Simulation summary

GGA-PBEsol gives a (110)-cut slab of Fe₄CoAl (approx. thickness 8 Å, Sn instead of the outermost Al) a work function of 4.69 eV.
GGA-PBEsol predicts that Sr2Pd3P3 (space group Immm) has a density of electronic states g(E) within roughly 0.4 eV on either side of the Fermi level of 0.373 states/eV per atom, a Voigt–Reuss–Hill shear modulus of 50.54 GPa, a modulus of elasticity (Hill average) of 130.6 GPa and a Poisson's ratio (Voigt–Reuss–Hill average) of 0.292.
r2SCAN meta-GGA gives ordered MgSn₀.₅Ge₁.₅O₃ (space group Cm) a reciprocal of the direction-averaged inverse hole effective mass of 1.472 m_0 and a median energy of optical transitions of 5.688 eV.
HSE06 hybrid DFT gives a neutral In vacancy (VIn) (next to 3 Ag and 6 In) in Au₃Ag₃In₂ (space group P3m1) (calculated in a cell of 32 atoms) a density of electronic states g(E) within roughly 0.4 eV on either side of the Fermi level of 0.282 states/eV per atom.
GAM predicts that ordered BaGaSn₀.₅Ge₀.₅Sb₃ (space group Pm) has a density of electronic states g(E) within roughly 0.4 eV on either side of the Fermi level of 0.264 states/eV per atom.
r2SCAN meta-GGA predicts that BaPd₆Ge₄ (space group P-6m2) has a length of lattice vector a of 7.277 Å and a c-axis lattice parameter of 4.153 Å.
HISS predicts that the (100) facet of Nb₄Mo (space group I4/m) (10.9 Å thick film) has a density of electronic states g(E) within roughly 0.2 eV on either side of the Fermi level of 0.818 states/eV per atom.
HSE06 hybrid DFT predicts that SrCaMnBiO₆ (space group Cm) has a net spin moment of 0.36 μB/atom.